orthorhombic Zr3TiGe4Si4 in C222, No. 21
functional: r2SCAN+rVV10+SOC
remark: doubtful: it includes the strain energy of another functional's geometry
mixing energy relative to TiGeSi and ZrGeSi in the F222 structure: 16.00 meV per atom